Crystal, Case, Functional, Remark, Hf 4f7/2 core-level shift with respect to the substrate line [eV], "Hf 4f7/2 XPS shift due to initial-state effects, measured from the substrate's own peak [eV]", Relaxation contribution to the Hf 4f7/2 chemical shift with respect to the substrate peak [eV]
hydroxylated monoclinic HfO2 (001) facet with 7.6 μ-OH groups per nm², "surface Hf atom (bonded to 6 O, and to O of the adsorbate; 1.1 Å below the adsorbate-free surface's top heavy atom) beside intact adsorbed acetylacetone (enol), surface concentration Γ = 0.95 nm⁻²", r2SCAN ΔSCF on r2SCAN+rVV10 geometries, "its lab check passed, but had no case like this; at best metastable, as a reacted form is lower; less sure for a transition metal in a compound", 0.02, -0.13, 0.15